DFT results

Crystal; Symmetry; System; Theory; Volume per atom [Å³ per atom]
RuGa2; Fddd; +0.75% biaxial strain in the (001) plane; r2SCAN; 14.2
ordered Cs0.5Rb0.5Cd0.5Zn0.5F3; F-43m; -; GAM; 17.0